DFT results

Formula  Case  Method  Remark  Result
surface step BH2OC(CH3)(CHC(CH3)(O))* → BHOC(CH3)(CHC(CH3)(O))* + H* on the Rh(100) surface  -  rev-vdW-DF2  not checked against measurements; a lower, chelated state may have been missed; a bond is so stretched that an adsorbate may be little more than its pieces  reaction energy E_rxn, non-interacting separate adsorbates -0.38 eV
As2Se3 glass  reaction As-As + H2 → As-H + H-As of one molecule with one As-As bond, at one 2.54 Å bond picked for a low product, with the attacked As bonded to 2 Se and 1 As, and the leaving As to 2 Se and 1 As at angles of 84° and 114° to the bond  rev-vdW-DF2 on r²SCAN+rVV10 geometries  the same calculation in r2SCAN+rVV10 missed its lab check on reaction energies; a learned potential made the glass  energy change on reaction, starting from the free gas and the gas-free glass (negative when favoured) 0.27 eV
Co(CO)3(NO)* fragmentation step giving Co(CO)2(NO)* + CO* on an Co(0001) slab  -  rev-vdW-DF2  this method puts whole depositions too far uphill; a ligand is bound by another atom than usual  reaction energy E_rxn, non-interacting separate adsorbates -0.18 eV
the reaction Si2H6* + Cl* → SiH3SiH2* + HCl* on Ru/Si-terminated CsCl-type RuSi(110) precovered with 7.2 Cl per nm²  0.97 nm² cell  RPBE//rev-vdW-DF2  not checked against measurements; the surface itself rearranges; the layer rearranges into a higher form than its reference, and a lower one may exist; an adsorbed state may be short-lived; an adsorbate has partly split  reaction energy E_rxn, non-interacting separate adsorbates 0.46 eV
dissociation of adsorbed Si3H8 into adsorbed SiH3SiH2 and SiH3 on Si-terminated TaSi2(10-12) with 7.9 preadsorbed Br atoms per nm²  slab cell with a surface area of 1.53 nm²  r²SCAN+rVV10//rev-vdW-DF2  not checked against measurements; the surface itself rearranges; an adsorbed state may be short-lived; it may split as it lands; the layer has a lower arrangement that the search missed; may include a further rebuilding of the surface  reaction energy E_rxn, non-interacting separate adsorbates 1.53 eV
otherwise H-covered Ge(001)-2×1  reaction SbH3(g) → SbH2* + H* (dissociative adsorption; SbH2 goes to the Sn atom and H to the Ge atom) at the two atoms of one dimer (bare Ge and bare Sn), 2.56 nm² cell  rev-vdW-DF2//r²SCAN+rVV10  not checked against measurements; one fragment hasn't reached its own site; other bonds change too  energy of reaction, from isolated reactants to product -1.28 eV
SiOₓ (amorphous, x = 1.5, cell formula Si44O66)  reaction Si-O + H2 → Si-H + H-O of one molecule with one Si-O bond, single site selected for low ETS, d(Si–O) = 1.66 Å, θ(Si–O–Si) = 147°, attacked Si bonded to 2 O + 2 Si, leaving O to 2 Si  PBE0-D3(BJ) on r²SCAN+rVV10 geometries  the same calculation in r2SCAN+rVV10 missed its lab check on reaction energies; the glass is a bond-switching model  energy change on reaction, starting from the free gas and the gas-free glass (negative when favoured) 0.92 eV
reaction AlH(dmap)* → Al(dmap)* + H* on Al-terminated NiAl(100)  dmap: 1-dimethylamino-2-propoxide  rev-vdW-DF2  this method puts whole depositions too far uphill  reaction energy E_rxn, non-interacting separate adsorbates -0.03 eV
AlClF_ads → AlCl_ads + F_ads on aluminum-terminated Ni2Al3(10-11)  -  rev-vdW-DF2  this method puts whole depositions too far uphill  reaction energy E_rxn, non-interacting separate adsorbates -0.31 eV
the reaction CHC(O)CCHO* → CC(O)CCHO* + H* on Ir(100)  -  rev-vdW-DF2  not checked against measurements  reaction energy E_rxn, non-interacting separate adsorbates 0.31 eV
the reaction NiCp(NO)* → Ni(NO)* + (Cp)* on Ni/Si-terminated NiSi(010) (axes b < a < c)  -  RPBE//rev-vdW-DF2  this method puts whole depositions too far uphill  reaction energy E_rxn, non-interacting separate adsorbates -0.19 eV
hydroxylated α-Al2O3(0001), with 5.1 terminal OH and 5.1 bridging OH per nm²  reaction O-H* + AlCl3 → O-AlCl2* + HCl (first ligand exchange), A_cell = 1.37 nm²  rev-vdW-DF2//r²SCAN+rVV10  not checked against measurements  overall reaction energy ΔE (isolated reactants → isolated products) -1.35 eV
α-AlF3(01-12) at its sixfold-coordinated site  ligand transfer F* + AlCl(CH3)2 → Cl* + AlF(CH3)2, which hands Cl to a top Al atom (originally bonded to 6 F; already with 2 Cl in place of as many F), 1.92 nm² slab cell  rev-vdW-DF2//r²SCAN+rVV10  not checked against measurements; the ligand ends on another atom  overall reaction energy, separated reactants to separated products 0.12 eV
carbon-doped oxide (SiCOH) with one CH3 for every three Si (amorphous Si30C10O55H30 model)  reaction Si-O + CH3OH → Si-OCH3 + H-O of one molecule with one Si-O bond, scission of a representative 1.6 Å bond, with 4 O around the attacked silicon and 2 Si subtending 147° at the leaving oxygen  r²SCAN on r²SCAN+rVV10 geometries  the same calculation in r2SCAN+rVV10 missed its lab check on reaction energies; the glass is a bond-switching model  energy change on reaction, starting from the free gas and the gas-free glass (negative when favoured) 0.52 eV
AlH(CH3)2* → Al(CH3)2* + H* on RuAl(100), Al-terminated, 11.2 CO nm⁻² precoverage  slab cell with a surface area of 1.07 nm²  rev-vdW-DF2  this method puts whole depositions too far uphill; an adsorbed state may be short-lived; the layer rearranges into a higher form than its reference, and a lower one may exist  reaction energy E_rxn, non-interacting separate adsorbates 0.48 eV
the reaction SiI2* → SiI* + I* on Co/Si-terminated CoSi2(110)  -  rev-vdW-DF2  not checked against measurements; an adsorbate has partly split  reaction energy E_rxn, non-interacting separate adsorbates -0.55 eV